DFT results

Task: estimate the PBEsol result for Ge2Si3 in R3m (+3% biaxial strain in the (0001) plane, other dimensions held).
Answer: hole effective mass (harmonic mean over directions) 0.141 m_0, total energy per atom referenced to zero strain 23.45 meV atom⁻¹ and average in-plane stress (tensile positive) 5.616 GPa

Q: What does PBE give for Pb3S7Zr2 in I4/mmm (remark: doubtful)?
A: The hole effective mass (harmonic mean over directions) is 0.896 m_0.

Task: estimate the LDA result for BrF5Li6 in P2/m (remark: doubtful).
Answer: hole effective mass (harmonic mean over directions) 0.558 m_0

Q: What does mBJ give for CsI6RbSn2 in P4/mmm?
A: The hole effective mass (harmonic mean over directions) is 0.047 m_0.

Task: estimate the GFN1-xTB (tight binding) result for GeO8Ti3 in Cmmm (+2.4% isotropic strain within the (010) plane).
Answer: hole effective mass (harmonic mean over directions) 0.988 m_0, total energy per atom referenced to zero strain 12.81 meV atom⁻¹ and average in-plane stress (tensile positive) 8.770 GPa

Q: What does PBEsol give for KLiO6Ta2 in C2 (+1% isotropic strain within the (010) plane) (remark: doubtful)?
A: The hole effective mass (harmonic mean over directions) is 1.605 m_0.

Task: estimate the PBE result for O6PbSrTi2 in I-42m (remark: doubtful).
Answer: hole effective mass (harmonic mean over directions) 1.208 m_0

Q: What does GLLB-SC give for Al2Ga4P3Sb3 in P-4m2?
A: The hole effective mass (harmonic mean over directions) is 0.150 m_0.